LuLaTe6, 2D form, biaxial in-plane strain ε = -1.2% / PET-OMAD-S (machine-learned potential) / energy relative to the unstrained cell 3.794 meV/atom / mean in-plane stress, positive in tension -2.247 N/m
trigonal SnSi3 in P3m1, under uniaxial strain of +3.6% in the [1-100] direction, other dimensions fixed / PBEsol / energy relative to the unstrained cell 11.99 meV/atom / uniaxial stress, positive in tension 4.588 GPa
tetragonal WSi2 in I4/mmm, ε_biax = -1.5% in the (001) plane, all other strains zero / PET-OMat-S (machine-learned potential) / energy relative to the unstrained cell 10.62 meV/atom / mean in-plane stress, positive in tension -8.509 GPa
tetragonal Cu2ZnSnS4 in I-4, -1.6% biaxial strain parallel to (001) / PBEsol / energy relative to the unstrained cell 2.888 meV/atom / mean in-plane stress, positive in tension -1.414 GPa
2H delafossite CuInO2, +1.6% biaxial strain parallel to (11-20) / PET-MAD-S 1.6+D3(BJ) (machine-learned potential) / energy relative to the unstrained cell 5.813 meV/atom / mean in-plane stress, positive in tension 4.258 GPa
Sr2ScNbO6 in I4/m, -1.5% uniaxial strain along [100] / LAK / energy relative to the unstrained cell 2.179 meV/atom / uniaxial stress, positive in tension -3.253 GPa
tetragonal Zn4GeSiO8 in I-4, under uniaxial strain of +3% in the [100] direction / PBEsol / energy relative to the unstrained cell 2.156 meV/atom / uniaxial stress, positive in tension 2.115 GPa
Hf2ZrS2Se4, 2D form, biaxial in-plane strain ε = -1% / MACE-MPA-0+D3(BJ) (machine-learned potential) / energy relative to the unstrained cell 2.090 meV/atom / mean in-plane stress, positive in tension -0.867 N/m
monoclinic Ti2NbVN4 in C2/m, +3.6% biaxial strain parallel to (001) / PET-MAD-S 1.6 (machine-learned potential) / energy relative to the unstrained cell 37.30 meV/atom / mean in-plane stress, positive in tension 16.34 GPa
tetragonal CaCoNiAs2 in I-4m2, +2% biaxial strain parallel to (110) / MACE-MPA-0 (machine-learned potential) / energy relative to the unstrained cell 3.265 meV/atom / mean in-plane stress, positive in tension 1.468 GPa
W3MoGe2Si6 in C2/m, -2% biaxial strain in the (100) plane / PET-OMat-S (machine-learned potential) / energy relative to the unstrained cell 16.17 meV/atom / mean in-plane stress, positive in tension -9.602 GPa
PbZrBr6, 2D form, biaxial in-plane strain ε = +1.5% / PBEsol / energy relative to the unstrained cell 1.212 meV/atom / mean in-plane stress, positive in tension 0.234 N/m
tetragonal ScInN2 in P4/mmm, under uniaxial strain of +1% in the [110] direction, other dimensions fixed / PBEsol / energy relative to the unstrained cell 1.090 meV/atom / uniaxial stress, positive in tension 3.189 GPa
tetragonal NaCuO in I4/mmm, -3.6% biaxial strain parallel to (001) / SevenNet-0 (machine-learned potential) / energy relative to the unstrained cell 15.71 meV/atom / mean in-plane stress, positive in tension -4.833 GPa
monoclinic TiGeO4 in P2_1/c, under uniaxial strain of -4.5% in the [100] direction / PBEsol / energy relative to the unstrained cell 15.01 meV/atom / uniaxial stress, positive in tension -10.37 GPa
monoclinic Ni3GeSi2 in P2_1/m, +1% biaxial strain parallel to (001) / PET-OMat-S (machine-learned potential) / energy relative to the unstrained cell 1.839 meV/atom / mean in-plane stress, positive in tension 2.396 GPa